formula	symmetry	functional	result
Pt3Se2S6	P1	r2SCAN	avg. distance from S to its 3 NNs 2.378 angstrom
Rb2Zn2OSeS	Cm	HSE06	avg. distance from S to its 3 NNs 2.439 angstrom; avg. distance from Se to its 3 NNs 2.542 angstrom
AgAlSnTe3S	P1	r2SCAN	avg. distance from S to its 3 NNs 2.439 angstrom
Hf2Te2SeS7	P1	r2SCAN+D3(BJ)	avg. distance from S to its 3 NNs 2.602 angstrom
Rb3Cr3Se2S4	P1	HSE06	avg. distance from S to its 3 NNs 2.469 angstrom
Nb4N4SO3	P1	r2SCAN	avg. distance from S to its 3 NNs 2.387 angstrom
Pt4Se3S5	Pm	rVV10	avg. distance from S to its 3 NNs 2.439 angstrom; avg. distance from Se to its 3 NNs 2.553 angstrom
AgAlGeSe3S	P1	r2SCAN	avg. distance from S to its 3 NNs 2.356 angstrom
AgInGeTe2S2	C2	PBEsol	avg. distance from S to its 3 NNs 2.425 angstrom; avg. distance from Te to its 3 NNs 2.706 angstrom
Ni2Ta4S7O5	Amm2	r2SCAN	avg. distance from S to its 3 NNs 2.390 angstrom
Nb4N4S3O	P1	r2SCAN	avg. distance from S to its 3 NNs 2.532 angstrom
Zr2Ti2Se7S	Cm	r2SCAN+D3(BJ)	avg. distance from S to its 3 NNs 2.475 angstrom; avg. distance from Se to its 3 NNs 2.624 angstrom
MgIn2Se2S2	P1	r2SCAN	avg. distance from S to its 3 NNs 2.477 angstrom
W2SeS2Te	Cm	r2SCAN+rVV10	avg. distance from S to its 3 NNs 2.418 angstrom; avg. distance from Se to its 3 NNs 2.531 angstrom
Zr4Se3S5	Cm	r2SCAN+D3(BJ)	avg. distance from S to its 3 NNs 2.566 angstrom; avg. distance from Se to its 3 NNs 2.685 angstrom
Pt3S2Se4	Cm	r2SCAN+D3(BJ)	avg. distance from S to its 3 NNs 2.418 angstrom
KAgCdS2	P2/c	r2SCAN	avg. distance from S to its 3 NNs 2.524 angstrom
W2Mo2SeS7	P1	r2SCAN+D3(BJ)	avg. distance from S to its 3 NNs 2.403 angstrom
ScZn2SbS3O3	P1	r2SCAN	avg. distance from S to its 3 NNs 2.413 angstrom
Rb2Zn2OS2	C2/m	HSE06	avg. distance from S to its 3 NNs 2.429 angstrom
Na3Ir3SeS5	Cm	HSE06	avg. distance from S to its 3 NNs 2.397 angstrom; avg. distance from Se to its 3 NNs 2.486 angstrom
Mo3Te2SSe3	Cm	r2SCAN+rVV10	avg. distance from S to its 3 NNs 2.405 angstrom; avg. distance from Te to its 3 NNs 2.720 angstrom
MgAgS2O6	C2/m	r2SCAN	avg. distance from S to its 3 NNs 1.498 angstrom
Au2Al2Se3S	Pm	HSE06+D3	avg. distance from S to its 3 NNs 2.293 angstrom; avg. distance from Se to its 3 NNs 2.421 angstrom